At the r2SCAN level, ordered Ba0.5Sr0.5Te (P4/mmm, no. 123) (pressure: 3 GPa) shows a change in volume of -7.491 %.